Simulation summary

Calculations on oxygen vacancy (V_O) close to the interface between amorphous La₂O₃ and amorphous SiO₂ (0.5 Å into the amorphous La2O3 from interface 1) with HISS (remark: one site in one model; shallow levels aren't counted; a nearby site is lower; a lower state of another sort isn't counted; a lower structure may be missing) yield a stable charge with the Fermi level at the VBM of amorphous La2O3 of 2 e and a stable charge with the Fermi level at the CBM of amorphous La2O3 of 0.00 e.